Computed values

crystal	space group	case	functional	remark	result
tetragonal TiZr3Cu2	P4mm	-	PBEsol	-	density of states within about 0.4 eV of the Fermi level 0.785 states/eV per atom; highest zone-centre vibration of the computed cell 257.3 cm⁻¹
trigonal SnGe7Pb4	P3m1	-	PBEsol	doubtful	density of states within about 0.4 eV of the Fermi level 0.279 states/eV per atom
orthorhombic Mg3MnFe2Pt6	Cmmm	-	HSE06	not the ground state; doubtful: the run may have ended in a false, metastable or unconverged electronic or spin state	density of states within about 0.4 eV of the Fermi level 0.195 states/eV per atom; spin polarisation near the Fermi level -14.06 %; largest spin moment on one atom 4.362 μB; energy of mixing from MgFePt2 and MgMnPt2 in the P4/mmm structure -5.850 meV/atom
tetragonal TiNb5Fe4Pd2	I4/mmm	-	LDA	-	density of states within about 0.4 eV of the Fermi level 0.897 states/eV per atom
TiNbAl2	Pmn21	-	r2SCAN-L	-	density of states within about 0.4 eV of the Fermi level 0.646 states/eV per atom; energy of mixing from TiAl and NbAl in the Pnma structure -8.220 meV/atom
Mn2AlIn3	Fmmm	-	AM05	-	density of states within about 0.4 eV of the Fermi level 0.724 states/eV per atom; spin polarisation near the Fermi level -29.29 %; largest spin moment on one atom 2.473 μB
Cu2Au2Ag	C2/c	-	HSE06	-	density of states within about 0.4 eV of the Fermi level 0.221 states/eV per atom; highest zone-centre vibration of the computed cell 195.1 cm⁻¹; energy of mixing from Au4Ag and Cu4Ag in the Immm structure -45.41 meV/atom
tetragonal Zr3Ti2Cu	P4/mmm	-	r²SCAN	-	density of states within about 0.4 eV of the Fermi level 1.109 states/eV per atom; highest zone-centre vibration of the computed cell 227.6 cm⁻¹
cubic VCr	Pm-3m	-	PBEsol	-	density of states within about 0.4 eV of the Fermi level 1.022 states/eV per atom; shear modulus (Hill average) 61.08 GPa; Young's modulus (Hill average) 169.0 GPa; highest zone-centre vibration of the computed cell 323.9 cm⁻¹; energy of mixing from V and Cr in the Im-3m structure -86.53 meV/atom; Poisson's ratio (Hill average) 0.383
orthorhombic ScRh5	Cmmm	-	HSEsol	-	density of states within about 0.4 eV of the Fermi level 0.781 states/eV per atom
Al3Te2Se	C2/m	-	HISS	-	density of states within about 0.4 eV of the Fermi level 0.339 states/eV per atom
monoclinic Mg6Hf2ZrIn3	C2/m	at 2 GPa	PBEsol	-	density of states within about 0.4 eV of the Fermi level 0.438 states/eV per atom